Calculated properties

| Compound | Symmetry | Method | Result |
|---|---|---|---|
| GaRh2 | No. 189 | DFT-PBE | density 10.35 g/cm^3; cohesive energy E_c 4.95 eV atom⁻¹; density of states at the Fermi energy 1.34 per eV per atom |
| CrAgSi2O6 | No. 15 | DFT (r2SCAN) | density 4.77 g/cm^3; E_hull (compound itself excluded from the hull) 70 meV per atom; cohesive energy E_c 5.68 eV atom⁻¹ |